Calculated properties

We ran HSE06 (on a learned potential's structures, which DFT didn't relax again where its forces were small, with any size correction from that potential's own relaxations, and in HSEsol's lattice) on alpha-dilithium oxide (ion: Li, by: vacancy, directions: 3) and found that its HSE06 hybrid-functional 3D percolation barrier for lithium vacancy hopping is 0.29 eV. When orthorhombic MgBe2S3 (Cmc2_1) is calculated with r2SCAN+rVV10, the cell volume per atom is 16.7 Å³/atom. When a (111)-oriented cubic ordered Hf0.5Ti0.5Ir3 surface (Fm-3m) (sites: 2) is calculated with the study of adsorption in the RPA (on RPBE's orbitals and structures), the E_top − E_other for CO (RPA, most favorable other site) is -0.05 eV. When Mn4NiBi4 (P-1) is calculated with r2SCAN (remark: the magnetic order is undecided), the maximum local magnetic moment is 3.94 μ_B, the μ_0M_s is 0.00 T, the modulus of the electron spin polarization P(EF) is 0.00 % and the energy gain of the FM state over the most stable alternative spin configuration is -1 meV per magnetic atom. When NaBa24N8F23 (Cm) is calculated with r2SCANh, the net magnetic moment μ is 0.00 Bohr magnetons per atom. When triclinic Li2Mg3BeIn2Te8 (P1) is calculated with r2SCAN+rVV10, the net magnetic moment μ is 0.00 Bohr magnetons per atom. When a (10-10)-oriented trigonal Fe2Rh3Al surface (P-3m1) is calculated with r2SCAN, the specific surface energy is 2.28 J/m2. We ran r2SCAN on orthorhombic copper disulphide (CuS2) (Pbcn) and found that its net magnetic moment μ is 0.00 Bohr magnetons per atom. When orthorhombic Ca2Hg5In (Pmmn) is calculated with r2SCAN, the cell volume per atom is 24.4 Å³/atom. We ran PBEsol on Cu3Sb (P21/c) and found that its ΔHf is 0.07 eV atom⁻¹. When Cu3Sb (phase not stated) is measured, the formation enthalpy is -0.0271 eV/atom (298 K). When tetragonal Ba2NiScGeO3 (P4/nmm) is calculated with r2SCAN+rVV10, the density ρ is 5.88 g/cc, the energy above the lowest-energy combination of other phases is -22 meV/atom, the atomisation energy per atom is 5.79 eV atom⁻¹ and the N(EF) is 0.15 per eV per atom. When orthorhombic YCo (Pnma) is calculated with r2SCAN, the maximum local magnetic moment is 1.48 μ_B, the μ_0M_s is 0.00 T, the modulus of the electron spin polarization P(EF) is 0.00 % and the energy gain of the FM state over the most stable alternative spin configuration is -32 meV per magnetic atom. Experiment gives YCo (amorphous) a saturation moment per atom of 0.3 μB (film, 4.2 K).